1. P42/nmc-phase Hf0.5Zr0.5O2 with 3.12% Gd and 3.12% Sc cation substitution, compensated by vacancies on 1.56% of the O sites, stress-free, Hf15Zr15GdScO63 SQS supercell, one configuration: DFT (PBEsol) (remark: the same calculation in r2SCAN+rVV10 missed its lab check; functionals disagree widely) mean strain-clamped static permittivity, electronic plus ionic 55.9, smallest principal component of the clamped static dielectric tensor 20.5, intermediate principal low-frequency dielectric constant at constant strain, ionic plus electronic 71.2, maximum principal value of the clamped static dielectric tensor (constant strain) 76.0
2. HfO2 in the polar orthorhombic Pca2_1 structure with Al replacing 6.25% and Si replacing 3.12% of the cations, charge-balanced by vacancies on 1.56% of the O sites, stress-free, Hf29Al2SiO63 SQS supercell, one configuration: DFT (r2SCAN) mean strain-clamped static permittivity, electronic plus ionic 26.4, low-frequency dielectric constant along [100], the long axis, at constant strain 19.0, low-frequency dielectric constant along [010], clamped cell 26.6, clamped static relative permittivity along the polar axis c 33.5
3. anatase-phase TiO2 with 2 Lu substituted for Ti and 1 O atom removed in a cell of 12 formula units, lowest-energy configuration found, relaxed to zero stress, space group P1, parent anatase axes with a ≤ b, single domain at 0 K and constant strain: DFT (PBEsol) (remark: the same calculation in r2SCAN+rVV10 missed its lab check) orientationally averaged static dielectric constant 35.8, static dielectric tensor component εaa 53.6, static κ along the b axis 31.6, static dielectric constant along c 22.2
4. polar orthorhombic (Pca21) HfO2 with Zr on 50% of the cation sites, with the dopants filling adjacent cation planes in turn, normal to the polar phase's b axis, stress-free, Hf16Zr16O64 cell: hybrid DFT (HSE06) mean strain-clamped static permittivity, electronic plus ionic 22.7, low-frequency dielectric constant along [100], the long axis, at constant strain 19.7, low-frequency dielectric constant along [010], clamped cell 24.6, clamped static relative permittivity along the polar axis c 23.8
5. anatase TiO2 with 1 Sc for Ti and 1 P for Ti in 8 formula units, lowest arrangement found, stress-free, space group Cm, the ideal anatase cell's axes a ≤ b, single domain at 0 K and fixed strain: r2SCAN+rVV10 with PBEsol's Born charges and ε∞ (remark: this method missed its lab check) orientationally averaged static dielectric constant 29.5, static dielectric tensor component εaa 36.9, static κ along the b axis 32.5, static dielectric constant along c 19.2
6. polar orthorhombic (Pca21) HfO2 with Sr on 3.12% of the cation sites and compensating vacancies on 1.56% of the O sites, (111) film, εxx = εyy = +3%, single SQS cell (Hf31SrO63): DFT (LDA) (remark: not checked against measurements) mean strain-clamped static permittivity, electronic plus ionic 26.1, film k value (static, out-of-plane, fixed strain) 25.6, mean electronic dielectric constant 5.08, low-frequency dielectric constant along [100], the long axis, at constant strain 22.1, low-frequency dielectric constant along [010], clamped cell 27.6, clamped static relative permittivity along the polar axis c 28.5
7. Si-doped m-HfO2 (P21/c), 6.25 cat% Si, lattice-matched to the polar phase's (001) plane under +1% biaxial strain, own minimum-energy orientation, cation disorder from a single Hf30Si2O64 SQS: DFT (PBEsol) (remark: not checked against measurements) mean strain-clamped static permittivity, electronic plus ionic 18.1, clamped out-of-plane static permittivity, with the long and twofold axes both in the film plane 20.6, mean electronic dielectric constant 4.86, smallest principal component of the clamped static dielectric tensor 15.7, intermediate principal low-frequency dielectric constant at constant strain, ionic plus electronic 17.9, maximum principal value of the clamped static dielectric tensor (constant strain) 20.7
8. Si-doped tetragonal ZrO2 (P42/nmc) with 6.25% of the cation sites substituted, lattice-matched to the polar phase's (111) plane under +1% biaxial strain, own minimum-energy orientation, cation disorder from a single Zr30Si2O64 SQS: r2SCAN+rVV10 (remark: this method missed its lab check; the tetragonal cell is distorted, and is tetragonal only on average) mean strain-clamped static permittivity, electronic plus ionic 33.8, strain-clamped static relative permittivity normal to the film, c axis at about 55° to the normal 30.5, smallest principal component of the clamped static dielectric tensor 21.4, intermediate principal low-frequency dielectric constant at constant strain, ionic plus electronic 37.0, maximum principal value of the clamped static dielectric tensor (constant strain) 43.2